Calculated properties

Ag3LaNi2 [P6/mmm] by DFT (r2SCAN) => DOS within ~0.2 eV of E_F 0.374 states/eV per atom, unscreened plasma energy averaged over polarisation directions 3.679 eV, basal-plane Drude plasma energy ħω_p 3.292 eV, intraband plasma frequency ω_p (E ∥ c) 4.350 eV, direction-averaged resistivity scaling figure of merit (ρ_0λ) 20.66 10⁻¹⁶ Ω m², (ρλ)_ab 24.66 10⁻¹⁶ Ω m²
NaMgAsO4 [I-4] by SevenNet-0 (machine-learned potential) => arithmetic mean of the Voigt and Reuss shear moduli 17.85 GPa, modulus of elasticity (Hill average) 46.86 GPa, elastic stiffness constant C11 68.17 GPa, elastic stiffness constant C12 27.18 GPa, elastic stiffness constant C13 33.66 GPa, elastic stiffness constant C33 51.87 GPa
AtClH8N2 [F-43m], at 1.5 GPa by DFT-PBEsol => static dielectric constant 9.1
CdZn3Se2Te2 [Pm], -3.6% biaxial strain in the (010) plane by DFT-PBEsol => cell volume per atom 25.4 Å³ per atom